Computed values

Calculations on an ordered monolayer of the phosphonic acid C12H11O3P (R-PO(OH)2 → RPO3H* + H*, R = biphenyl-4-yl, H* on a surface anion) on unfunctionalized Cu2O(111) (3.23 molecules/nm², 1 per cell) with rev-vdW-DF2 (remark: this kind of calculation missed its lab check; a non-stoichiometric surface may be more stable; includes a rearrangement of the surface) yield a molecular layer thickness, taken as the vertical distance from the uncoated surface's top atom to the layer's top atom, H not counted of 8.9 Å.

Calculations on an ordered monolayer of the sulfonic acid C12H26O3S (R-SO3H → RSO3* + ½ H2, R = dodecyl) on bare Ru(0001) (3.17 molecules per nm², 1 per cell) with rev-vdW-DF2 (remark: this kind of calculation missed its lab check) yield a molecular layer thickness, taken as the vertical distance from the uncoated surface's top atom to the layer's top atom, H not counted of 11.8 Å.

Calculations on an ordered monolayer of the alkyne C10H18 (R-C≡CH → RCC* + ½ H2, R = octyl) on bare Co(0001) (3.81 molecules per nm², 1 per cell) with rev-vdW-DF2 (remark: this kind of calculation missed its lab check) yield a molecular layer thickness, taken as the vertical distance from the uncoated surface's top atom to the layer's top atom, H not counted of 8.4 Å.

Calculations on an ordered monolayer of the thiol C8H18S (R-SH → RS* + H*, R = octyl, H* on a surface anion) on adsorbate-free α-Al2O3(0001) (3.41 molecules/nm², 2 per cell) with rev-vdW-DF2 (remark: this kind of calculation missed its lab check) yield a molecular layer thickness, taken as the vertical distance from the uncoated surface's top atom to the layer's top atom, H not counted of 8.6 Å.

With rev-vdW-DF2, we obtain for an ordered monolayer of the phosphonic acid C8H19O3P (R-PO(OH)2 → RPO3H* + H*, R = octyl, H* on a surface anion) on bare m-HfO2(001) surface (2.53 molecules/nm², 2 per cell) (remark: this kind of calculation missed its lab check; protons moved, so the layer isn't quite the equation's product; includes a rearrangement of the surface) a molecular layer thickness, taken as the vertical distance from the uncoated surface's top atom to the layer's top atom, H not counted of 6.7 Å.

With rev-vdW-DF2, we obtain for an ordered monolayer of the sulfonic acid C8H18O3S (R-SO3H → RSO3* + ½ H2, R = octyl) on clean Mo(110) (3.58 molecules/nm², 1 per cell) (remark: this kind of calculation missed its lab check) a molecular layer thickness, taken as the vertical distance from the uncoated surface's top atom to the layer's top atom, H not counted of 9.7 Å.

With rev-vdW-DF2, we obtain for an ordered monolayer of the carboxylic acid C5H10O2 (R-COOH → RCOO* + ½ H2, R = butyl) on clean Au(111) (5.49 molecules/nm², 2 per cell) (remark: this kind of calculation missed its lab check; without the herringbone reconstruction) a molecular layer thickness, taken as the vertical distance from the uncoated surface's top atom to the layer's top atom, H not counted of 7.1 Å.

Calculations on an ordered monolayer of the phosphonic acid C6H7O3P (R-PO(OH)2 → RPO3H* + H*, R = phenyl, H* on a surface anion) on bare m-WO3(001) surface (3.69 molecules/nm², 2 per cell) with rev-vdW-DF2 (remark: this kind of calculation missed its lab check; protons moved, so the layer isn't quite the equation's product) yield a molecular layer thickness, taken as the vertical distance from the uncoated surface's top atom to the layer's top atom, H not counted of 5.0 Å.